Compound  Symmetry  Theory  Remark  Excess enthalpy over a mechanical mixture of P6/mmm KBi<sub>4</sub>O<sub>6</sub>I and P6/mmm NaBi<sub>4</sub>O<sub>6</sub>I [meV per atom]
Bi<sub>8</sub>I<sub>2</sub>KNaO<sub>12</sub>  Immm  SevenNet-0 (machine-learned potential)  doubtful: the cell and its end members may not have kept one structure  0.840